| Crystal | Space group | Theory | Largest spin moment on one atom [μB] |
|---|---|---|---|
| K2VFCl4 | P4/mmm | HSE | 1.905 |